Q: What does PBE0-D3(BJ)/SMD//B3LYP-D4 give for H3O⁺-assisted hydrolysis of Si(CH3)(NH2)2–NHSiH3 (a cluster mimicking SiCN) at the Si–N bond in water (with 3 extra explicit water molecules and 1 M etchant, via an associative route) (remark: this method missed its lab check)?
A: The ΔG_TS4 relative to the sum of the isolated reactants (Si-N scission, T = 25 °C) is -35.9 kJ/mol and the ΔG of the product complex vs. separated reactants (25 °C) is -101.1 kJ/mol.

Task: estimate the ωB97M-V/C-PCM//B3LYP-D4 result for the rupture of the Si–O linkage in an anionic cluster model of borosilicate glass, SiF3-OB(OH)3⁻, by HF with water as solvent (with 3 extra explicit water molecules and 1 M etchant, via an associative route) (remark: this method missed its lab check; in ωB97M-V/SMD it lies below a neighboring minimum, so is no barrier from that side).
Answer: G(TS4) − G(separated reactants) for H transfer at 25 °C -25.3 kJ/mol

Q: What does ωB97M-V/SMD//B3LYP-D4 give for Si-Ge bond breaking by F⁻(aq) in SiGe modeled as a SiF3-GeH3 cluster (with 3 extra explicit water molecules and 1 M etchant, via an associative route) (remark: this method missed its lab check)?
A: The ΔG_TS4 relative to the sum of the isolated reactants (transfer of 2 H, T = 25 °C) is 6.8 kJ/mol and the ΔG of the product complex vs. separated reactants (25 °C) is -119.2 kJ/mol.

Q: What does LC-ωPBE-D3(BJ)/SMD//B3LYP-D4 give for the combined attack of HF and H3O⁺ on a GeCl3-OGeH3 cluster representing GeO2 with Ge–O bond rupture in aqueous medium (with 3 extra water molecules treated explicitly, 1 mol L⁻¹ preassembled etchant, via an associative pathway) (remark: this method missed its lab check)?
A: The free energy of the fourth transition state (Ge–O bond breaking with hydrogen transfer) with respect to the isolated reactants at 25 °C is 51.8 kJ/mol and the ΔG of the product complex vs. separated reactants (25 °C) is 40.2 kJ/mol.

Task: estimate the ωB97M-V/C-PCM//B3LYP-D4 result for In-O bond breaking by H3PO4(aq) in In2O3 modeled as an In(OH)2(H2O)-OIn(OH)2(H2O) cluster (explicit solvation by 3 further H2O, 1 mol dm⁻³ etchant, mechanism in which the metal first coordinates the new ligand) (remark: this method missed its lab check; includes the metal's uptake of water; the metal may hold too few waters; forms with a further bridge, which can be much lower, were left out).
Answer: ΔG_TS4 relative to the sum of the isolated reactants (In-O scission, T = 25 °C) -85.3 kJ/mol and ΔG of the product complex vs. separated reactants (25 °C) -71.6 kJ/mol

Q: What does ωB97M-V/SMD//B3LYP-D4 give for the aqueous cleavage of the Al-O bond of Al(OH)2(H2O)-OSi(OH)3 (a cluster model of a silicate of Al) by HF2⁻ with NH4⁺ (3 further explicit waters, etchant at 1 mol/L, its parts already together, a path on which the metal first binds the new group) (remark: this method missed its lab check; in ωB97M-V/SMD it lies below a neighboring minimum, so is no barrier from that side; includes the metal's uptake of water; the metal may hold too few waters; forms with a further bridge, which can be much lower, were left out)?
A: The ΔG_TS4 relative to the sum of the isolated reactants (Al-O scission, T = 25 °C) is -46.8 kJ/mol.

Task: estimate the ωB97M-V/SMD//B3LYP-D4 result for F⁻-mediated hydrolysis of the Si–O linkage in the SiO2 model compound Si(OSiH3)2(OH)-OSiH3 under aqueous conditions (with 3 extra explicit water molecules and 1 M etchant, via an associative route) (remark: this method missed its lab check).
Answer: ΔG_TS4 relative to the sum of the isolated reactants (Si-O scission, T = 25 °C) 65.4 kJ/mol and ΔG of the product complex vs. separated reactants (25 °C) 20.9 kJ/mol

Task: estimate the ωB97M-V/SMD//B3LYP-D4 result for Si–Ge bond cleavage in SiH(GeH3)(OH)-GeH3 (a cluster model of SiGe) by HF2⁻ in aqueous solution (with 3 extra explicit water molecules and 1 M etchant, via an associative route) (remark: this method missed its lab check; in ωB97M-V/SMD it lies below a neighboring minimum, so is no barrier from that side).
Answer: G(TS4) − G(separated reactants) for H transfer at 25 °C 25.4 kJ/mol

Task: estimate the ωB97M-V/SMD//B3LYP-D4 result for Si-N bond breaking by H2O (aqueous, Si3N4 cluster model Si(NH2)3-NHSiH3) (in neat water with 3 additional explicit waters, associative route) (remark: this method missed its lab check).
Answer: ΔG_TS4 relative to the sum of the isolated reactants (Si-N scission, T = 25 °C) 23.5 kJ/mol and ΔG of the product complex vs. separated reactants (25 °C) -40.2 kJ/mol

Q: What does ωB97M-V/SMD//B3LYP-D4 give for the scission of the Si-N bond of Si(OH)3-NH2 (a Si3N4 model cluster) by OH⁻ in aqueous solution (with 4 extra explicit water molecules and 1 M etchant, via an associative route) (remark: this method missed its lab check)?
A: The ΔG_TS4 relative to the sum of the isolated reactants (Si-N scission, T = 25 °C) is -10.6 kJ/mol and the ΔG of the product complex vs. separated reactants (25 °C) is -51.8 kJ/mol.

Task: estimate the r²SCAN-D4/SMD//B3LYP-D4 result for Si–O bond cleavage in SiF3-OB(OH)2 (a borosilicate glass cluster model) by HF in aqueous solution (with 3 extra explicit water molecules and 1 M etchant, via an associative route) (remark: this method missed its lab check).
Answer: ΔG_TS4 relative to the sum of the isolated reactants (Si-O scission, T = 25 °C) 5.9 kJ/mol and ΔG of the product complex vs. separated reactants (25 °C) -14.1 kJ/mol

Task: estimate the PBE0-D3(BJ)/SMD//B3LYP-D4 result for the aqueous cleavage of the Si-Si bond of SiH(OSiH3)2-SiH3 (a cluster model of silicon's native oxide) by F⁻ (3 further explicit waters, etchant at 1 mol/L, associative path) (remark: this method missed its lab check).
Answer: G(TS4) − G(separated reactants) for H transfer at 25 °C 57.7 kJ/mol and ΔG of the product complex vs. separated reactants (25 °C) -63.1 kJ/mol

Task: estimate the LC-ωPBE-D3(BJ)/SMD//B3LYP-D4 result for the rupture of the Si–O linkage in an anionic cluster model of borosilicate glass, SiF3-OB(OH)3⁻, by H3PO4 with water as solvent (with 3 extra explicit water molecules and 1 M etchant, via an associative route) (remark: this method missed its lab check; in ωB97M-V/SMD it lies below a neighboring minimum, so is no barrier from that side).
Answer: ΔG_TS4 relative to the sum of the isolated reactants (transfer of 2 H, T = 25 °C) 0.5 kJ/mol

Q: What does LC-ωPBE-D3(BJ)/SMD//B3LYP-D4 give for the aqueous cleavage of the Si-N bond of Si(NH2)2(OH)-NHSiH3 (a cluster model of silicon nitride) by water (helped by NH4⁺) (with 3 extra explicit water molecules and 1 M etchant, via an associative route) (remark: this method missed its lab check)?
A: The ΔG_TS4 relative to the sum of the isolated reactants (Si-N scission, T = 25 °C) is 7.2 kJ/mol and the ΔG of the product complex vs. separated reactants (25 °C) is -59.0 kJ/mol.

Q: What does PBE0-D3(BJ)/SMD//B3LYP-D4 give for Si nitride Si-N bond cleavage by HF + H3O⁺ (Si(NH2)2(OH)-N(SiH3)2 cluster, water as solvent) (with 3 extra water molecules treated explicitly, 1 mol L⁻¹ preassembled etchant, via an associative pathway) (remark: this method missed its lab check; in ωB97M-V/SMD it lies below a neighboring minimum, so is no barrier from that side)?
A: The G(TS4) − G(separated reactants) for H transfer at 25 °C is -84.4 kJ/mol.

Task: estimate the PBE0-D3(BJ)/SMD//B3LYP-D4 result for Si nitride Si-N bond cleavage by H3PO4 + H3O⁺ (Si(NH2)3-NH2 cluster, water as solvent) (with 3 extra water molecules treated explicitly, 1 mol L⁻¹ preassembled etchant, via an associative pathway) (remark: this method missed its lab check; in ωB97M-V/SMD it lies below a neighboring minimum, so is no barrier from that side).
Answer: ΔG_TS4 relative to the sum of the isolated reactants (transfer of 2 H, T = 25 °C) -149.2 kJ/mol

Task: estimate the PBE0-D3(BJ)/SMD//B3LYP-D4 result for the TaO(OH)2-OTaO(OH)2 + HF2⁻ + NH4⁺ reaction (aqueous, Ta-O cleavage, Ta2O5 cluster model) (1 M pre-complexed etchant, +3 explicit H2O, new metal-ligand bond forms first) (remark: this method missed its lab check; no saddle was found, so a constrained structure stands in for it; in ωB97M-V/SMD it lies below a neighboring minimum, so is no barrier from that side; includes the metal's uptake of water; the metal may hold too few waters; forms with a further bridge, which can be much lower, were left out).
Answer: ΔG_TS4 relative to the sum of the isolated reactants (Ta-O scission, T = 25 °C) -74.6 kJ/mol

Task: estimate the ωB97M-V/SMD//B3LYP-D4 result for the aqueous cleavage of the Si-O bond of SiF3-OAs(OH)2 (a cluster model of arsenic-doped oxide) by acid hydrolysis with H3O⁺ (with 3 extra explicit water molecules and 1 M etchant, via an associative route) (remark: this method missed its lab check; probably too high, as the hydronium must stay beside the bond).
Answer: ΔG_TS4 relative to the sum of the isolated reactants (Si-O scission, T = 25 °C) 52.8 kJ/mol and ΔG of the product complex vs. separated reactants (25 °C) 39.9 kJ/mol

Task: estimate the ωB97M-V/C-PCM//B3LYP-D4 result for F⁻-induced Si–N scission of Si(OSiH3)2(OH)-NHSiH3 (SiON cluster model) in water (with 3 extra explicit water molecules and 1 M etchant, via an associative route) (remark: this method missed its lab check; in ωB97M-V/SMD it lies below a neighboring minimum, so is no barrier from that side).
Answer: ΔG_TS4 relative to the sum of the isolated reactants (Si-N scission, T = 25 °C) 37.6 kJ/mol

Task: estimate the LC-ωPBE-D3(BJ)/SMD//B3LYP-D4 result for Nb–O bond cleavage in NbO(OH)2-ONbO(OH)2 (a cluster model of Nb2O5) by H2O2 in aqueous solution with the reagent's O–O bond left intact (explicit solvation by 3 further H2O, 1 mol dm⁻³ etchant, mechanism in which the metal first coordinates the new ligand) (remark: this method missed its lab check; no saddle was found, so a constrained structure stands in for it; includes the metal's uptake of water; the metal may hold too few waters; forms with a further bridge, which can be much lower, were left out).
Answer: ΔG_TS4 relative to the sum of the isolated reactants (Nb-O scission, T = 25 °C) -7.0 kJ/mol

Q: What does PBE0-D3(BJ)/SMD//B3LYP-D4 give for H3O⁺-assisted hydrolysis of Si(NH2)3–NHSi(CH3)3 (a cluster mimicking SiCN) at the Si–N bond in water (with 3 extra explicit water molecules and 1 M etchant, via an associative route) (remark: this method missed its lab check; in ωB97M-V/SMD it lies below a neighboring minimum, so is no barrier from that side)?
A: The G(TS4) − G(separated reactants) for H transfer at 25 °C is -50.5 kJ/mol.

Q: What does LC-ωPBE-D3(BJ)/SMD//B3LYP-D4 give for Si–O bond scission in Si(CH3)(OH)2–OSi(OH)3 (low-k SiCOH cluster model) by HF together with H3O⁺ in water (with 3 extra water molecules treated explicitly, 1 mol L⁻¹ preassembled etchant, via an associative pathway) (remark: this method missed its lab check)?
A: The ΔG_TS4 relative to the sum of the isolated reactants (Si-O scission, T = 25 °C) is 49.9 kJ/mol and the ΔG of the product complex vs. separated reactants (25 °C) is 18.1 kJ/mol.

Task: estimate the ωB97M-V/SMD//B3LYP-D4 result for Si–Ge bond cleavage in SiH(GeH3)2-GeH3 (a cluster model of SiGe) by HF2⁻ in aqueous solution (with 3 extra explicit water molecules and 1 M etchant, via an associative route) (remark: this method missed its lab check).
Answer: ΔG_TS4 relative to the sum of the isolated reactants (transfer of 2 H, T = 25 °C) 88.4 kJ/mol and ΔG of the product complex vs. separated reactants (25 °C) -38.4 kJ/mol

Task: estimate the LC-ωPBE-D3(BJ)/SMD//B3LYP-D4 result for H2SO4-assisted hydrolysis of the Si–O bond in the SiO2 cluster model Si(OH)2F-OSiH3 in aqueous solution (with 3 extra water molecules treated explicitly, 1 mol L⁻¹ preassembled etchant, via an associative pathway) (remark: this method missed its lab check).
Answer: ΔG_TS4 relative to the sum of the isolated reactants (Si-O scission, T = 25 °C) 68.7 kJ/mol and ΔG of the product complex vs. separated reactants (25 °C) 32.7 kJ/mol

Task: estimate the ωB97M-V/SMD//B3LYP-D4 result for the reaction of H3PO4 with the arsenic-doped oxide model cluster SiF3-OAs(OH)2 in water that breaks the Si–O bond (with 3 extra explicit water molecules and 1 M etchant, via an associative route) (remark: this method missed its lab check).
Answer: ΔG_TS4 relative to the sum of the isolated reactants (Si-O scission, T = 25 °C) 45.2 kJ/mol and ΔG of the product complex vs. separated reactants (25 °C) 29.0 kJ/mol

Task: estimate the ωB97M-V/SMD//B3LYP-D4 result for the aqueous cleavage of the Si-O bond of SiF3-OSi(NH2)3 (a cluster model of silicon oxynitride) by HF (3 further explicit waters, etchant at 1 mol/L, associative path) (remark: this method missed its lab check).
Answer: G(TS4) − G(separated reactants) for H transfer at 25 °C -12.4 kJ/mol, ΔG_IM4 relative to the sum of the isolated reactants (adduct, T = 25 °C) -20.8 kJ/mol, ΔG of TS5 (Si–O cleavage) vs. separated reactants at 25 °C -19.4 kJ/mol and ΔG of the product complex vs. separated reactants (25 °C) -39.5 kJ/mol

Q: What does PBE0-D3(BJ)/SMD//B3LYP-D4 give for the aqueous oxidation of the Ge-Sn bond of GeF3-SnH3 (a cluster model of GeSn) by H2O2 (3 further explicit waters, etchant at 1 mol/L, multistep oxidation) (remark: this method missed its lab check)?
A: The Gibbs energy of the fourth transition state relative to the separated reactants (Sn-O forms and Sn-O breaks, 25 °C) is 72.0 kJ/mol, the Gibbs energy of the fourth intermediate relative to the separated reactants (with the bond broken and nothing in its place, 25 °C) is 44.8 kJ/mol, the Gibbs energy of the fifth transition state relative to the separated reactants (Ge-O forms and O-O breaks, 25 °C) is 89.9 kJ/mol and the ΔG of the product complex vs. separated reactants (25 °C) is -336.3 kJ/mol.

Task: estimate the DLPNO-CCSD(T)/CBS//B3LYP-D4 plus ωB97M-V/SMD solvation result for the aqueous-phase F⁻ attack that cleaves the Si–N bond of the SiN_x model cluster Si(OH)3-NH2 (1 further explicit water, etchant at 1 mol/L, associative path) (remark: this method missed its lab check; with so few waters the separated reactants lie too high, so the etchant seems too reactive).
Answer: ΔG_TS4 relative to the sum of the isolated reactants (Si-N scission, T = 25 °C) -3.0 kJ/mol and ΔG of the product complex vs. separated reactants (25 °C) -47.7 kJ/mol

Task: estimate the r²SCAN-D4/SMD//B3LYP-D4 result for HF-assisted hydrolysis of the Si–O bond in the SiO2 cluster model SiF3-OSiH3 in aqueous solution (with 3 extra explicit water molecules and 1 M etchant, via an associative route) (remark: this method missed its lab check).
Answer: ΔG_TS4 relative to the sum of the isolated reactants (Si-O scission, T = 25 °C) 33.9 kJ/mol and ΔG of the product complex vs. separated reactants (25 °C) 20.6 kJ/mol

Q: What does LC-ωPBE-D3(BJ)/SMD//B3LYP-D4 give for Si-O bond breaking by H3PO4(aq) in SiO2 modeled as a SiF3-OSi(OH)2F cluster (with 3 extra explicit water molecules and 1 M etchant, via an associative route) (remark: this method missed its lab check)?
A: The free energy of the fourth transition state (Si–O bond breaking with hydrogen transfer) with respect to the isolated reactants at 25 °C is 34.8 kJ/mol and the ΔG of the product complex vs. separated reactants (25 °C) is 22.9 kJ/mol.

Q: What does LC-ωPBE-D3(BJ)/SMD//B3LYP-D4 give for Si-O bond breaking by HF(aq) in SiO2 modeled as a Si(OSiH3)F2-OSiH3 cluster (with 4 extra explicit water molecules and 1 M etchant, via an associative route) (remark: this method missed its lab check)?
A: The ΔG_TS4 relative to the sum of the isolated reactants (Si-O scission, T = 25 °C) is 41.0 kJ/mol and the ΔG of the product complex vs. separated reactants (25 °C) is 31.1 kJ/mol.

Q: What does ωB97M-V/SMD//B3LYP-D4 give for the aqueous cleavage of the Si-N bond of Si(NH2)F2-NHSiH3 (a cluster model of silicon nitride) by acid hydrolysis with H3O⁺ (3 further explicit waters, etchant at 1 mol/L, associative path) (remark: this method missed its lab check)?
A: The relative Gibbs energy of TS4 (Si-O bond forming, 25 °C, separated reactants = 0) is -17.8 kJ/mol, the ΔG_IM4 relative to the sum of the isolated reactants (adduct, T = 25 °C) is -46.5 kJ/mol, the Gibbs energy of the fifth transition state relative to the separated reactants (Si-N breaks and H transfer, 25 °C) is -4.0 kJ/mol and the ΔG of the product complex vs. separated reactants (25 °C) is -75.2 kJ/mol.